Calculated properties

r²SCAN predicts that ordered Ge1.5Si1.5N4 (#174) has a calculated largest gap near EF of 3.737 eV and a calculated E_LUMO − E_HOMO of 3.737 eV.
WC gives ordered Mg0.25Zn0.125Cd0.625O (#6) a mixing enthalpy with respect to Pm MgZn3O4 and Pm MgCd3O4 of 8.713 meV atom⁻¹.
GGA-PBEsol gives CoNb2O6 (C2/m) a heat of formation of -2.2 eV per atom.
PET-OMAD-S (machine-learned potential) gives SnSi2Ge3C6 (#8) a bulk modulus of 178 GPa.
In the lab, HgS (phase not stated) shows an ionisation energy of 5.9 eV (photoelectric threshold). WC predicts that the (110) beta-mercury sulfide surface (#216) (8.4 Å thick film) has an ionisation energy of 5.4 eV.
GGA-PBE gives the (110) cesium iodide surface (#225) (13.9 Å thick film) a γ_surf of 0.1 J/m².
GGA-PBEsol gives Li2CS2O (#9) a heat of formation of -1.0 eV per atom.
HSE06 gives a (11-20)-oriented surface of rosiaite (lead metaantimonate) (10.8 Å thick film) an ionisation energy of 8.1 eV.
GGA-PBE predicts that the (100) B27 titanium monosilicide surface (6.5 Å thick film) (remark: doubtful) has a density of states within about 0.2 eV of the Fermi energy of 0.561 states/eV per atom.
GGA-PBE gives the (110) fluorite-type CuAl2 surface (6.1 Å thick film) a vacuum work function of 4.4 eV.
r²SCAN gives the (11-20) surface of InGaMgO4 (R3m) (5.0 Å film) an electron affinity (EA) of 3.9 eV.
r²SCAN predicts that substitutional In on the Ge site (site 2 of 3) in Ge3BrI5 (#156) (x_In = 16.7%) has a calculated largest gap near EF of 0.349 eV and a calculated E_LUMO − E_HOMO of 0.000 eV.
rev-vdW-DF2 predicts that a 2D slab of GeBi2SeTe3 (#160) (number of layers: 1) (remark: doubtful) has an electron affinity (EA) of 4.6 eV.
r²SCAN predicts that the (11-20) HgGeSb2 surface (#160) (6.7 Å thick film) (remark: doubtful: it includes the strain energy of another functional's geometry) has a γ_surf of 0.3 J/m².
HSE06@PBE gives a 2D slab of Li4OI2 (#139) (3 ML) a calculated electronic band gap of 5.4 eV.
LDA predicts that the (110) ordered PbTe0.5Se0.5 surface (#26) (9.6 Å thick film) has an electron affinity (EA) of 4.4 eV.